| crystal | symmetry | system | theory | remark | result |
|---|---|---|---|---|---|
| 1T-HfTe$_{2}$ | - | I$_{\mathrm{Te}}$ defect, 1 in every 18 substituted | SCAN+rVV10 | - | electronic DOS in a window of about ±0.4 eV centered on the Fermi energy 0.271 states/eV per atom |
| Ag$_{4}$YMg$_{8}$ | C2/m | Zn$_{\mathrm{Mg}}$ defect (12-fold site), 1 in every 16 substituted | SOGGA | - | electronic DOS in a window of about ±0.4 eV centered on the Fermi energy 0.485 states/eV per atom |
| MoSi2-type PdTi$_{2}$ | - | Bi$_{\mathrm{Ti}}$ defect, with 25% bismuth | HSE06 | - | electronic DOS in a window of about ±0.4 eV centered on the Fermi energy 0.569 states/eV per atom |
| Zn$_{2}$AgMg | I$\bar{4}$m2 | Ag$_{\mathrm{Mg}}^{0}$ defect, 32 atoms/cell | r2SCAN | - | electronic DOS in a window of about ±0.4 eV centered on the Fermi energy 0.226 states/eV per atom |
| InFe$_{8}$ | C2/m | - | r2SCAN | - | electronic DOS in a window of about ±0.4 eV centered on the Fermi energy 0.691 states/eV per atom; spin polarisation of the electronic states near the Fermi level -53.81 %; highest spin magnetic moment among all atomic sites 2.880 μB |
| CdPdLa | P31m | - | MS-PBEl | - | electronic DOS in a window of about ±0.4 eV centered on the Fermi energy 0.689 states/eV per atom |
| HfAs | Cmcm | - | optB86b-vdW | - | electronic DOS in a window of about ±0.4 eV centered on the Fermi energy 0.454 states/eV per atom |
| Al$_{2}$Zn$_{4}$Ca | I4/mmm | - | vdW-DF-cx | - | electronic DOS in a window of about ±0.4 eV centered on the Fermi energy 0.397 states/eV per atom |
| ZnAgPdCa | R3m | - | HSE06 | - | electronic DOS in a window of about ±0.4 eV centered on the Fermi energy 0.337 states/eV per atom |
| AgIrBa$_{2}$N | P4/mmm | B$_{\mathrm{N}}$ defect, 1 in every 6 substituted | TM | - | electronic DOS in a window of about ±0.4 eV centered on the Fermi energy 0.399 states/eV per atom |
| NiPtCo$_{4}$ | Pmm2 | Co$_{\mathrm{Ni}}^{0}$ defect, 36 atoms/cell | r2SCAN | - | electronic DOS in a window of about ±0.4 eV centered on the Fermi energy 0.889 states/eV per atom; spin polarisation of the electronic states near the Fermi level -67.98 %; net magnetic moment of the simulation cell (spin only) 51.69 μB; highest spin magnetic moment among all atomic sites 1.972 μB |
| Mg4Rh2Ag3 | P-3m1 | neutral Rh vacancy, 36-atom cell | r2SCAN | - | electronic DOS in a window of about ±0.4 eV centered on the Fermi energy 0.318 states/eV per atom |
| Ga$_{3}$Sc$_{10}$As$_{3}$ | P$\bar{6}$2m | Ge$_{\mathrm{Ga}}$ defect, 1 in every 6 substituted | r2SCAN+SOC | - | electronic DOS in a window of about ±0.4 eV centered on the Fermi energy 0.629 states/eV per atom |
| bcc Mo | - | Pd$_{\mathrm{Mo}}$ defect, 1 in every 32 substituted | HSE06 | doubtful | electronic DOS in a window of about ±0.4 eV centered on the Fermi energy 0.505 states/eV per atom |
| Mo$_{2}$TiWSe$_{8}$ | Cm | - | rVV10 | - | electronic DOS in a window of about ±0.4 eV centered on the Fermi energy 0.401 states/eV per atom |
| Al$_{4}$CuTi | I4/mmm | Hf$_{\mathrm{Ti}}$ defect, 1 in every 4 substituted | mBEEF | - | electronic DOS in a window of about ±0.4 eV centered on the Fermi energy 0.714 states/eV per atom |
| Pd$_{7}$Pt$_{5}$ | Cm | V$_{\mathrm{Pt}}^{0}$ defect (site 1 of 5), 36 atoms/cell | PBEsol | - | electronic DOS in a window of about ±0.4 eV centered on the Fermi energy 1.551 states/eV per atom |
| ZnRhCa | C2/m | V$_{\mathrm{Ca}}^{0}$ defect, 36 atoms/cell | N12 | - | electronic DOS in a window of about ±0.4 eV centered on the Fermi energy 0.580 states/eV per atom |
| Al$_{6}$Zn$_{6}$Y$_{2}$Gd | Fmmm | - | PBEsol+SOC | - | electronic DOS in a window of about ±0.4 eV centered on the Fermi energy 0.376 states/eV per atom; highest spin magnetic moment among all atomic sites 6.782 μB; largest orbital moment magnitude on any atom 0.060 μB |
| Hf4C2SbAs | P-6m2 | Zr substituting for Hf (site 1 of 2), 1 in 16 | PBEsol | - | electronic DOS in a window of about ±0.4 eV centered on the Fermi energy 0.418 states/eV per atom |
| BiAu$_{4}$Ba | F$\bar{4}$3m | - | PBEsol | doubtful | electronic DOS in a window of about ±0.4 eV centered on the Fermi energy 0.328 states/eV per atom |
| GaFe$_{6}$Mn | P$\bar{6}$m2 | V$_{\mathrm{Fe}}^{0}$ defect (site 2 of 2), 24 atoms/cell | HSE06 | - | electronic DOS in a window of about ±0.4 eV centered on the Fermi energy 0.392 states/eV per atom; spin polarisation of the electronic states near the Fermi level -36.30 %; net magnetic moment of the simulation cell (spin only) 61.49 μB; highest spin magnetic moment among all atomic sites 4.092 μB |
| Pd$_{3}$Sb$_{2}$ | Ibam | - | PBEsol | - | electronic DOS in a window of about ±0.4 eV centered on the Fermi energy 0.386 states/eV per atom |
| ZnMnSc$_{6}$N$_{2}$ | R32 | - | WC | - | electronic DOS in a window of about ±0.4 eV centered on the Fermi energy 0.873 states/eV per atom; spin polarisation of the electronic states near the Fermi level -19.97 %; highest spin magnetic moment among all atomic sites 3.370 μB |